Simulation summary

PBE predicts that Eu2MgAg (space group Amm2) has a ΔE_f of -0.17 eV per atom.

HSE06 predicts that K2YBiSe4 (space group P2/m) has a calculated energy gap of 2.49 eV.